Calculated properties

1. orthorhombic ZnSiN2 in Pna21, -3% uniaxial strain along [010], other dimensions held: DFT (PBEsol) hole mass (harmonic mean over directions) 1.039 m_e, energy relative to the unstrained cell 11.05 meV/atom, uniaxial stress, positive in tension -11.50 GPa
2. zinc-blende GaAs in F-43m, -1% biaxial strain in the (001) plane: DFT (PBEsol) hole mass (harmonic mean over directions) 0.065 m_e, energy relative to the unstrained cell 1.659 meV/atom, mean in-plane stress, positive in tension -1.164 GPa [experiment: unstrained GaAs (F-43m): hole mass = 0.47 m_e (averaged mass)]
3. NaLaSn$_2$O$_6$ in I$\bar{4}$2m, No. 121: r2SCAN meta-GGA (remark: doubtful) hole mass (harmonic mean over directions) 1.716 m_e
4. YInGa2N4 in Cm: vdW-DF2 hole mass (harmonic mean over directions) 0.605 m_e
5. RbOH in Cmcm, No. 63, [010]–[001] shear strain: +4.5%: r2SCAN meta-GGA hole mass (harmonic mean over directions) 2.035 m_e, energy relative to the unstrained cell 0.570 meV/atom, shear stress 0.253 GPa
6. Hf3ZrO8 in P-42m, +1% biaxial strain in the (001) plane: DFT (PBE) (remark: doubtful) hole mass (harmonic mean over directions) 1.406 m_e
7. Sr$_3$Ti$_2$HfO$_9$ in P4/mmm, No. 123: DFT (PBE) hole mass (harmonic mean over directions) 1.443 m_e
8. Pb$_4$SnTe$_5$ in I4/mmm, No. 139: DFT (PBEsol) hole mass (harmonic mean over directions) 0.103 m_e, shear modulus (Hill average) 27.15 GPa, Young's modulus (Hill average) 67.20 GPa, elastic constant C11 77.50 GPa, elastic constant C12 46.97 GPa
9. Sn$_2$SSe$_3$ in P$\bar{3}$m1, No. 164, at 0.5 GPa: PBE+D3 hole mass (harmonic mean over directions) 1.092 m_e
10. GeSiN$_2$O in Cm, No. 8: DFT (PBEsol) hole mass (harmonic mean over directions) 1.754 m_e
11. HfZrO$_4$ in P2$_1$, No. 4: DFT (PBE) (remark: doubtful) hole mass (harmonic mean over directions) 2.442 m_e
12. InGa$_2$AlO$_6$ in R3, No. 146: revTPSS (remark: doubtful) hole mass (harmonic mean over directions) 1.791 m_e
13. GeSi$_7$ in Amm2, No. 38: rSCAN hole mass (harmonic mean over directions) 0.202 m_e
14. LaYSc$_2$O$_6$ in Cm, No. 8, +2% equibiaxial strain in (001): vdW-DF-cx hole mass (harmonic mean over directions) 1.652 m_e
15. TiGeSi$_2$O$_8$ in Immm, No. 71, -1% equibiaxial strain in (100): DFT-LDA hole mass (harmonic mean over directions) 1.399 m_e
16. CsAuBr2Cl in Cm, (100) biaxial strain, ε = +1%: DFT (PBEsol) hole mass (harmonic mean over directions) 0.126 m_e, energy relative to the unstrained cell 0.462 meV/atom, mean in-plane stress, positive in tension 0.284 GPa
17. PbZnTe2 in P3m1: r2SCAN meta-GGA hole mass (harmonic mean over directions) 0.493 m_e
18. InAlO$_3$ in Cm, No. 8: DFT (PBE) (remark: doubtful) hole mass (harmonic mean over directions) 2.995 m_e
19. Rb$_2$CaH$_2$Cl$_2$ in P4/mmm, No. 123, lattice fixed to that of K$_2$CaH$_2$Cl$_2$: PBE+D3(BJ) (remark: doubtful) hole mass (harmonic mean over directions) 1.857 m_e
20. PbO, nanosheet, isotropic in-plane strain of +0.5%: DFT-LDA hole mass (harmonic mean over directions) 1.458 m_e
21. MgTiO3 in Pm-3m: DFT (PBEsol) (remark: doubtful) hole mass (harmonic mean over directions) 1.383 m_e
22. In2Ge2O7 in Fd-3m, +2% biaxial strain in the (001) plane: DFT-LDA (remark: doubtful) hole mass (harmonic mean over directions) 1.126 m_e
23. SnGe$_4$Se$_3$Te$_2$ in R3m, No. 160: mBJ hole mass (harmonic mean over directions) 0.075 m_e
24. β-Ge$_3$N$_4$ in P6$_3$/m, No. 176: DFT (PBE) (remark: doubtful) hole mass (harmonic mean over directions) 6.290 m_e